Computed values

When MgCoGe (#129) is calculated with HSE06, the calculated bandgap energy is 0.00 eV.